* Rh2S6Sr [P-31m, #162]: HISS theoretical energy band gap 0.00 eV